[LDA] TiNb2CN2 (space group No. 187): calculated VBM–CBM gap = 0.00 eV
[HSE06@PBE] In2GaAlAs4 (space group No. 8), on the lattice of In2GaAlP4: calculated VBM–CBM gap = 1.66 eV